First-principles data

With hybrid DFT (HSE06), we obtain for a (001)-oriented surface of monoclinic Pd4Au3In2 (space group C2/m) (film thickness 8.3 Å) (remark: doubtful) a DOS near EF (about ±0.2 eV) of 0.274 states/eV per atom. Calculations on a (100)-oriented surface of monoclinic Ag2Zn3Ga2 (space group C2/m) (film thickness 4.3 Å) with r2SCAN+SOC (remark: doubtful) yield a DOS near EF (about ±0.2 eV) of 0.411 states/eV per atom. With DFT-PBEsol, we obtain for a (110)-oriented surface of tetragonal LaYGa2 (space group P4/mmm) (film thickness 5.1 Å) a DOS near EF (about ±0.2 eV) of 0.822 states/eV per atom. With HSE12, we obtain for the (100) surface of BaPdP (space group I41md) (8.7 Å film) a DOS near EF (about ±0.2 eV) of 0.458 states/eV per atom. With WC, we obtain for a (110)-oriented surface of tetragonal MnFe3PtNi3 (space group P4mm) (film thickness 7.3 Å) a DOS near EF (about ±0.2 eV) of 0.924 states/eV per atom, a spin polarization near EF of -55.08 % and a maximum site-projected spin moment of 4.145 Bohr magnetons. With DFT (LDA), we obtain for TiMnS4 (space group P2/m) a DOS near EF (about ±0.2 eV) of 0.314 states/eV per atom, a spin polarization near EF of -26.09 % and a maximum site-projected spin moment of 2.594 Bohr magnetons. Calculations on a (11-20)-oriented surface of rhombohedral TiTaZnC (space group R3m) (film thickness 6.1 Å) with HISS+SOC yield a DOS near EF (about ±0.2 eV) of 0.482 states/eV per atom. Calculations on a (100)-oriented surface of tetragonal IrRh3 (space group I4/mmm) (film thickness 5.7 Å) with r2SCAN+SOC yield a DOS near EF (about ±0.2 eV) of 1.387 states/eV per atom. With DFT-PBEsol, we obtain for a (001)-oriented surface of monoclinic NiCr2S4 (space group C2/m) (film thickness 10.3 Å) a DOS near EF (about ±0.2 eV) of 0.576 states/eV per atom, a spin polarization near EF of 7.02 % and a maximum site-projected spin moment of 2.115 Bohr magnetons. With DFT (r2SCAN), we obtain for a (10-10)-oriented surface of rhombohedral Pd5Sn (space group R32) (film thickness 4.2 Å) a DOS near EF (about ±0.2 eV) of 0.977 states/eV per atom. Calculations on a (110)-oriented surface of tetragonal TaWMoSi6 (space group I4mm) (film thickness 4.5 Å) with rev-vdW-DF2 yield a DOS near EF (about ±0.2 eV) of 0.696 states/eV per atom. With hybrid DFT (HSE06), we obtain for a (100)-oriented surface of tetragonal Ta4Rh5 (space group I4/mmm) (film thickness 12.6 Å) a DOS near EF (about ±0.2 eV) of 0.549 states/eV per atom.